hybrid DFT (HSE06) run on Pb2STe (space group C2/m), (001) surface, 21.5 Å film finished: average nearest-neighbour interatomic distance = 2.970 Å, vertical distance between the film's topmost and bottommost nuclei = 20.61 Å, smallest interatomic separation = 2.767 Å
DFT (r2SCAN) run on Ni2CuAl2(11-20) slab (space group R3m, no. 160), slab thickness = 8.0 Å finished: average nearest-neighbour interatomic distance = 2.404 Å, vertical distance between the film's topmost and bottommost nuclei = 6.926 Å, smallest interatomic separation = 2.304 Å
DFT (PBEsol) run on Fe4Zn3 (space group I4/mmm), (001) surface, 10.0 Å film finished: average nearest-neighbour interatomic distance = 2.430 Å, vertical distance between the film's topmost and bottommost nuclei = 8.207 Å, smallest interatomic separation = 2.377 Å
HSE06+D3 run on Hf2SSe3 (space group Pmn21, no. 31), ultrathin sheet, 2L finished: average nearest-neighbour interatomic distance = 2.597 Å, vertical height h between the lowest and highest atoms = 9.568 Å, average spacing between adjacent layers = 6.411 Å
DFT (r2SCAN) run on MoCoGa(110) slab (space group F-43m, no. 216), slab thickness = 9.8 Å finished: average nearest-neighbour interatomic distance = 2.358 Å, vertical distance between the film's topmost and bottommost nuclei = 7.997 Å, smallest interatomic separation = 2.322 Å
DFT (r2SCAN) run on Y2ScAu (space group Imm2), (100) surface, 7.1 Å film finished: average nearest-neighbour interatomic distance = 2.831 Å, vertical distance between the film's topmost and bottommost nuclei = 5.367 Å, smallest interatomic separation = 2.640 Å
hybrid DFT (HSE06) run on Tl2ZnSiTe4(100) slab (space group I-42m, no. 121), slab thickness = 12.5 Å finished: average nearest-neighbour interatomic distance = 2.770 Å, vertical distance between the film's topmost and bottommost nuclei = 11.30 Å, smallest interatomic separation = 2.507 Å
DFT (r2SCAN) run on Ca3Mg3In2(10-10) slab (space group P-62m, no. 189), slab thickness = 6.9 Å finished: average nearest-neighbour interatomic distance = 3.122 Å, vertical distance between the film's topmost and bottommost nuclei = 5.343 Å, smallest interatomic separation = 3.017 Å
DFT (r2SCAN) run on Ni2AuSn4 (space group R-3m), (10-11) surface, 7.2 Å film finished: average nearest-neighbour interatomic distance = 2.591 Å, vertical distance between the film's topmost and bottommost nuclei = 5.744 Å, smallest interatomic separation = 2.530 Å
DFT (r2SCAN) run on In3Se2S2 (space group C2/m), (010) surface, 7.7 Å film finished: average nearest-neighbour interatomic distance = 2.559 Å, vertical distance between the film's topmost and bottommost nuclei = 8.318 Å, smallest interatomic separation = 2.501 Å
hybrid DFT (HSE06) run on NaMg2AlS4(100) slab (space group I-42m, no. 121), slab thickness = 15.0 Å finished: average nearest-neighbour interatomic distance = 2.352 Å, vertical distance between the film's topmost and bottommost nuclei = 14.63 Å, smallest interatomic separation = 2.195 Å
DFT (r2SCAN) run on Rb2NbF2Br4 (space group C2/m), (110) surface, 11.9 Å film finished: average nearest-neighbour interatomic distance = 2.472 Å, vertical distance between the film's topmost and bottommost nuclei = 9.689 Å, smallest interatomic separation = 1.919 Å
DFT (r2SCAN) run on Ga3Al2N2Sb3(010) slab (space group Cm, no. 8), slab thickness = 5.7 Å finished: average nearest-neighbour interatomic distance = 2.186 Å, vertical distance between the film's topmost and bottommost nuclei = 4.950 Å, smallest interatomic separation = 1.825 Å
hybrid DFT (HSE06) run on Ca2Ge3O8(110) slab (space group C2/m, no. 12), slab thickness = 10.3 Å finished: average nearest-neighbour interatomic distance = 1.870 Å, vertical distance between the film's topmost and bottommost nuclei = 9.801 Å, smallest interatomic separation = 1.694 Å
DFT (r2SCAN) run on Hf2VN3(10-10) slab (space group P-3m1, no. 164), slab thickness = 8.1 Å (remark: doubtful) finished: average nearest-neighbour interatomic distance = 2.050 Å, vertical distance between the film's topmost and bottommost nuclei = 7.005 Å, smallest interatomic separation = 1.851 Å
DFT (r2SCAN) run on SrAuAs (space group P63/mmc), (11-20) surface, 6.7 Å film finished: average nearest-neighbour interatomic distance = 2.737 Å, vertical distance between the film's topmost and bottommost nuclei = 4.867 Å, smallest interatomic separation = 2.509 Å
DFT (r2SCAN) run on L12 MgPt3(311) slab, slab thickness = 10.6 Å finished: average nearest-neighbour interatomic distance = 2.706 Å, vertical distance between the film's topmost and bottommost nuclei = 9.419 Å, smallest interatomic separation = 2.670 Å
DFT (PBEsol) run on Pd3Au2In2Sn(11-20) slab (space group R3m, no. 160), slab thickness = 11.1 Å finished: average nearest-neighbour interatomic distance = 2.688 Å, vertical distance between the film's topmost and bottommost nuclei = 9.990 Å, smallest interatomic separation = 2.605 Å
DFT (r2SCAN) run on B2 PtAl(110) slab (space group Pm-3m, no. 221), slab thickness = 8.6 Å finished: average nearest-neighbour interatomic distance = 2.579 Å, vertical distance between the film's topmost and bottommost nuclei = 6.541 Å, smallest interatomic separation = 2.518 Å
DFT (PBEsol) run on MgHgS2, (010) thin film, ≈9-Å-thick layer with the outermost Hg substituted by Pb, indices in the ordered crystal's lattice basis finished: average nearest-neighbour interatomic distance = 2.422 Å, vertical height h between the lowest and highest atoms = 9.891 Å, separation between a replacement atom and the closest atom in the rest of the thin film = 2.642 Å
DFT (r2SCAN) run on CoPtZn2 (space group Fm-3m), (110) surface, 10.4 Å film finished: average nearest-neighbour interatomic distance = 2.545 Å, vertical distance between the film's topmost and bottommost nuclei = 8.835 Å, smallest interatomic separation = 2.526 Å
DFT (PBEsol) run on BaCaGa(101) slab (space group P4/nmm, no. 129), slab thickness = 4.3 Å finished: average nearest-neighbour interatomic distance = 3.270 Å, vertical distance between the film's topmost and bottommost nuclei = 3.078 Å, smallest interatomic separation = 3.198 Å
DFT (PBEsol) run on TiSe2, (001) film, about 8 Å thick, with Te for the outermost Se finished: average nearest-neighbour interatomic distance = 2.545 Å, vertical height h between the lowest and highest atoms = 6.835 Å, separation between a replacement atom and the closest atom in the rest of the thin film = 2.669 Å
DFT (r2SCAN) run on TiTa4Nb5(101) slab (space group P4/mmm, no. 123), slab thickness = 9.6 Å finished: average nearest-neighbour interatomic distance = 2.742 Å, vertical distance between the film's topmost and bottommost nuclei = 8.619 Å, smallest interatomic separation = 2.652 Å